First-principles data

A C atom (in C4H10AlO4; bonded to 3 H and Al) of the adsorbed product of the step O-AlMe(OiPr)* + O3 → O-AlMe(OCMe2-OOOH)* (earlier: AlMe2(OiPr) monomer binds at O-H and loses Me as CH4) on α-cristobalite SiO2(101) with 4.9 single silanols per nm² (coverage 0.61 per nm²) was studied in r²SCAN ΔSCF on r²SCAN+rVV10 geometries (remark: not checked against measurements; the product may have lower forms), where its ΔBE(C 1s) vs. C bonded to 3 H and Al in AlMe2(OiPr)(g) equals -0.61 eV, its initial-state part of the C 1s shift (relative to C bonded to 3 H and Al in gaseous AlMe2(OiPr)) equals -0.05 eV and its final-state (screening) part of the C 1s shift (relative to C bonded to 3 H and Al in gaseous AlMe2(OiPr)) equals -0.56 eV. A C atom (bonded to 3 H and N) of intact adsorbed MeNH2 on amorphous Al2O3 bearing 7.2 OH groups per square nanometer (0.90 nm⁻² coverage) was studied in HSE06 ΔSCF on r²SCAN+rVV10 geometries (remark: not checked against measurements; one small patch, and a learned potential made the glass; the surface is metastable, as it has a lower form), where its core-level C 1s binding-energy shift (relative to C bonded to 3 H and N in gaseous MeNH2) equals 0.22 eV. Within RPBE ΔSCF on r²SCAN+rVV10 geometries, a C atom (in C2H5S; bonded to 3 H and C) of reacted EtSH (split into C2H5S (on Ta) and H (on Ta)) on clean (110) surface of tantalum (0.81 nm⁻² coverage) (remark: not checked against measurements; other products may be lower) is found to have a core-level C 1s binding-energy shift (relative to C bonded to 3 H and C in gaseous EtSH, after adding the adsorbate-free surface's work function) of -1.01 eV. A C atom (bonded to 2 O and C, and to O of the surface) of intact adsorbed acetic acid on clean (-111)-oriented monoclinic HfO2 surface (0.76 nm⁻² coverage) was studied in r²SCAN ΔSCF on r²SCAN+rVV10 geometries (remark: not checked against measurements; at best metastable, as a reacted form is lower), where its ΔBE(C 1s) vs. C bonded to 2 O and C in AcOH(g) equals -0.89 eV, its ΔBE_initial-state(C 1s) vs. C bonded to 2 O and C in AcOH(g) equals 1.21 eV and its core-hole screening contribution to the C 1s binding energy shift with respect to C bound to 2 O and another C in gaseous AcOH equals -2.10 eV. Within RPBE ΔSCF on r²SCAN+rVV10 geometries, a C atom (bonded to 3 C and Ru; one of 2 alike) of intact adsorbed Ru(EtCp)2 on (0001) face of ruthenium with 25% of its hcp hollows filled by oxygen in a 2×2 superstructure (0.99 nm⁻² coverage) (remark: not checked against measurements; the hole is probably overscreened in this small cell) is found to have a core-level C 1s binding-energy shift (relative to C bonded to 3 C and Ru in gaseous Ru(EtCp)2, after adding the adsorbate-free surface's work function) of -0.09 eV. A C atom (bonded to 3 H and N; one of 8 alike) of intact adsorbed Mo(NMe2)4 on amorphous Si3N4 slab terminated by NH2 (4.3 nm⁻²) and NH (4.3 nm⁻²) (0.86 nm⁻² coverage) was studied in r²SCAN ΔSCF on r²SCAN+rVV10 geometries (remark: not checked against measurements; one small patch, and a learned potential made the glass; the surface is metastable, as it has a lower form; partly dissociated, with a bond stretched by over 18%; a bond of the surface opens), where its core-level C 1s binding-energy shift (relative to C bonded to 3 H and N in gaseous Mo(NMe2)4) equals -0.61 eV, its initial-state part of the C 1s shift (relative to C bonded to 3 H and N in gaseous Mo(NMe2)4) equals 0.38 eV and its final-state (screening) part of the C 1s shift (relative to C bonded to 3 H and N in gaseous Mo(NMe2)4) equals -0.99 eV. Hf on Si's site in 4H-SiC (space group P63mc) (4H polytype, charge 0, on the Si site with 4 C at 1.88 to 1.89 Å, atom: C with 4 Si at 1.91 to 1.92 Å, 3.0 Å from the defect) was studied in r²SCAN ΔSCF (remark: such values missed their lab check), where its C 1s BE shift referenced to the same crystallographic site in the pristine host equals 0.21 eV, its C 1s core-level binding energy shift relative to the average over C sites in the perfect crystal equals 0.23 eV, its initial-state C 1s binding-energy shift with respect to the corresponding site in the pristine crystal equals 0.32 eV and its screening contribution to the C 1s binding-energy shift with respect to the corresponding site in the pristine crystal equals -0.11 eV. A C atom (bonded to 2 H, C and S) of intact adsorbed BuSH on Mo(110), with half a layer of O in threefold hollows (2×1) (coverage 0.89 per nm²) was studied in RPBE ΔSCF on r²SCAN+rVV10 geometries (remark: not checked against measurements; at best metastable, as a reacted form is lower), where its core-level C 1s binding-energy shift (relative to C bonded to 2 H, C and S in gaseous BuSH, after adding the adsorbate-free surface's work function) equals -1.05 eV. A C atom (in CO; bonded to O, and to Co of the surface) of reacted COS (split into CO (on Co) and S (on Co and Si)) on bare CoSi2(111), ending in a Si-Co-Si trilayer (coverage 0.91 per nm²) was studied in PBEsol ΔSCF on r²SCAN+rVV10 geometries (remark: not checked against measurements; other products may be lower), where its C 1s BE shift (adsorbate-free surface WF added, ref. C bound to O and S in COS gas) equals -3.96 eV. Within PBEsol ΔSCF on HSE06 geometries, a C atom (bonded to 1 C at 1.69 Å and 3 Si at 1.91 to 1.96 Å; bonded to the added C; 6.3 Å into the 4H-SiC from the interface at the Si face (0001) of 4H-SiC) at C on Si's site (charge 0; 5.8 Å into the 4H-SiC from the interface at the Si face (0001) of 4H-SiC) in a stack of nitrided SiO2 on the polar faces of 4H-SiC (remark: atoms' shifts narrowly missed their lab check; one small model of the interface) is found to have a C 1s core-level shift (CLS) referenced to the average binding energy inside the 4H-SiC with the defect absent of 0.62 eV, an initial-state part of ΔE_B(C 1s) w.r.t. the mean E_B of interior sites in 4H-SiC with the defect absent of 0.80 eV and a final-state shift ΔE_final(C 1s) vs. the mean line inside defect-free 4H-SiC of -0.18 eV. Within r²SCAN ΔSCF on r²SCAN+rVV10 geometries, a C atom (bonded to H, 2 C and Ru, and to Ti of the surface) of intact adsorbed (benzene)(1,3-cyclohexadiene)ruthenium on pristine TiN (100) facet (0.86 nm⁻² coverage) (remark: not checked against measurements; partly dissociated, with a bond stretched by over 18%) is found to have a core-level C 1s binding-energy shift (relative to C bonded to H, 2 C and Ru in gaseous Ru(C6H6)(chd), 1.42, 1.43 and 2.13 Å from its heavy neighbours, after adding the adsorbate-free surface's work function) of -1.97 eV, an initial-state part of the C 1s shift (relative to C bonded to H, 2 C and Ru in gaseous Ru(C6H6)(chd), 1.42, 1.43 and 2.13 Å from its heavy neighbours, after adding the adsorbate-free surface's work function) of 0.18 eV and a final-state (screening) part of the C 1s shift (relative to C bonded to H, 2 C and Ru in gaseous Ru(C6H6)(chd), 1.42, 1.43 and 2.13 Å from its heavy neighbours, after adding the adsorbate-free surface's work function) of -2.15 eV. A C atom (in C10H28N5Ta; bonded to N, and to 3 Ir of the surface) of reacted Ta(NMe2)5 (split into C10H28N5Ta (on Ir and O) and 2 × H (on Ir)) on p(2×2)-O/Ir(111) (0.25 ML, fcc hollow) (0.98 nm⁻² coverage) was studied in PBEsol ΔSCF on r²SCAN+rVV10 geometries (remark: not checked against measurements; other products may be lower), where its C 1s core-level shift (CLS) referenced to C bonded to 3 H and N in a free Ta(NMe2)5 molecule, with the adsorbate-free substrate's work function added equals 0.02 eV. Within HSE06 ΔSCF on r²SCAN geometries, the C(As)-V(As) complex in zinc-blende gallium monoarsenide (charge 0, atom: C with 4 Ga at 1.98 to 2.07 Å, part of the defect) (remark: such values missed their lab check; one k-point can split like atoms by about 0.3 eV) is found to have a C 1s core-level binding energy shift relative to substitutional C on the As site in charge state -1 of 0.37 eV. A C atom (in C6H16HfN2; bonded to 3 H and C; one of 2 alike) of the adsorbed product of the step O-H* + O-Hf(NEtMe)3* → (O)2Hf(NEtMe)2* + HNEtMe (earlier: Hf(NEtMe)4 binds at O-H and loses NEtMe as HNEtMe) on hydroxylated hexagonal La2O3(0001), with 10.0 OH per nm² (coverage 0.83 per nm²) was studied in HSE06 ΔSCF on r²SCAN+rVV10 geometries (remark: not checked against measurements; one of several forms of this termination; the surface is metastable, as it has a lower form; the product may have lower forms; a little less sure, as it converged slowly), where its C 1s photoelectron peak shift on the binding-energy scale, taking C bonded to 3 H and one C in vapor-phase TEMAH as zero equals -1.49 eV. A C atom (in C2H5S; bonded to 3 H and C) of reacted EtSH (split into C2H5S (on Ru) and H (on Ru)) on pristine RuAl (110) facet (1.00 nm⁻² coverage) was studied in RPBE ΔSCF on r²SCAN+rVV10 geometries (remark: not checked against measurements; other products may be lower), where its core-level C 1s binding-energy shift (relative to C bonded to 3 H and C in gaseous EtSH, after adding the adsorbate-free surface's work function) equals -1.46 eV. A C atom (in C3H8N; bonded to 3 H and C) of the adsorbed product of the step Hf(NEtMe)4 → Hf(NEtMe)3* + NEtMe* on bare Si(100) slab with p(2×2) dimer buckling (0.85 nm⁻² coverage) was studied in PBEsol ΔSCF on r²SCAN+rVV10 geometries (remark: not checked against measurements; the product may have lower forms), where its C 1s photoelectron peak shift on the binding-energy scale, taking C bonded to 3 H and one C in vapor-phase TEMAH as zero equals -0.30 eV.